DFT results

Q: What does vdW-DF-cx give for La2SeS3 (space group Pc) (remark: doubtful: it includes the strain energy of another functional's geometry)?
A: The energy of mixing from LaSe2 and LaS2 in the P21/c structure is -1.036 meV/atom.